Calculated properties

Calculations on the Cu-F complex (substitutional Cu and off-center substitutional F on two Ru sites) in Ru (ruthenium metal) (P6₃/mmc) (96-site supercell, 3.44 Å apart, on lattice sites 3.79 Å apart, sharing 2 host neighbours, F beside 3 Ru) with r²SCAN (remark: this method missed its lab check on indium's pairs in Cu and Ag; may include binding to the vacancy beside F) yield a pair binding energy (positive when binding is favorable) of 0.003 eV.